Simulation summary

fluorinated bixbyite Y2O3(111), with 9.3 F per nm², recoil ejection of O from the surface, PKA: O with 3 O–Y bonds to the surface, depth from topmost atom: 0.35 Å, E_PKA = 10.97 eV, direction: outward normal, cell: 1.94 nm², temperature: 0 K, one trajectory by r²SCAN molecular dynamics → magnetic moment within the O's atomic spheres (at 4.75 fs) 0.00 μB, magnetic moment within the O's atomic spheres (at 9.96 fs) 0.00 μB, magnetic moment within the O's atomic spheres (at 15.02 fs) 0.00 μB, magnetic moment within the O's atomic spheres (at 22.42 fs) 0.69 μB, magnetic moment within the O's atomic spheres (at 31.33 fs) 0.97 μB, magnetic moment within the O's atomic spheres (at 39.61 fs) 1.02 μB